{"formula": "Al3As3GaP", "sg": "Pmm2, No. 25", "case": "neutral vacant As site (next to 4 Al), periodic cell with 32 atoms", "xc": "PBEsol+D3(BJ)", "remark": "doubtful: the moment doesn't fit the electron count, so bands are partly filled on this k-mesh", "net spin magnetization integrated over the cell [μB]": 0.703, "largest local magnetic moment (spin contribution) [μB]": 0.059}
{"formula": "Au2Nb3", "sg": "I4/mmm, No. 139", "case": "W incorporated on the Nb sublattice (next to 2 Au and 12 Nb), with 3.7% tungsten", "xc": "r2SCAN", "density of states within about 0.4 eV of the Fermi energy [states/eV per atom]": 0.607}
{"formula": "cesium hydride", "sg": "P63/mmc, No. 194", "case": "neutral vacant H site, supercell size: 36 atoms, chemical potential limit: Cs-rich", "xc": "SevenNet-l3i5 (machine-learned potential)", "energy of formation [eV]": 0.02}
{"formula": "TiMoSi4", "sg": "C2/m", "xc": "rev-vdW-DF2", "computed energy gap [eV]": 0.00}
{"formula": "LiAgAl2Se4", "sg": "I-4", "case": "neutral Se vacancy, 32-atom cell", "xc": "PBEsol", "computed largest energy gap near the Fermi level [eV]": 1.996, "computed energy separation between the highest filled and lowest empty states [eV]": 1.996}
{"formula": "Ca4IrO6", "sg": "R-3c, No. 167", "case": "In incorporated on the Ir sublattice, 1 of 4 replaced", "xc": "r2SCAN+D3(BJ)-ATM", "net spin magnetization integrated over the cell [μB]": 4, "largest local magnetic moment (spin contribution) [μB]": 0.676}
{"formula": "In2ScZn", "sg": "Cmcm, No. 63", "case": "(001) slab, 9.9 Å thick film", "xc": "HSE06", "remark": "doubtful: it includes the strain energy of another functional's geometry", "surface energy per unit area [J/m2]": 0.85}
{"formula": "LuBiO4", "sg": "C2/c", "case": "(010) surface, 10.9 Å film", "xc": "HSEsol+SOC", "computed energy gap [eV]": 2.49}